- PNSe (I212121, No. 24): DD-r2SCANH calculated Eg 3.32 eV
- ZrGe2C3 (Imm2, No. 44): r²SCAN calculated Eg 1.09 eV